DFT results

| Formula | System | Functional | Remark | Result |
|---|---|---|---|---|
| gaseous Sc(CH3NC(CH3)NCH2)(Me-amd)2 | Me-amd: N,N'-dimethylacetamidinate | ωB97M-V//ωB97X-D3(BJ) | - | ground-state multiplicity 2 |
| amorphous oxide of In and Ga in the atomic ratio 1:2 | O atom (bonded to 1 In and 2 Ga; 3.92 Å from the defect) at interstitial H (charge +1; as a hydroxyl; nearest metals Ga at 2.4 Å, In at 2.8 Å, Ga at 2.8 Å, In at 3.0 Å and Ga at 3.1 Å) | DFT (r2SCAN) | not checked against measurements; a learned potential made the glass; without the cell's charged background, about 0.2 eV higher per unit of positive charge; with the core hole its sign may differ | O 1s BE shift (initial state only) vs. mean O BE of the defect-free film 0.11 eV; initial-state O 1s core-level shift (CLS) from the same atom's binding energy in the pristine structure 0.00 eV |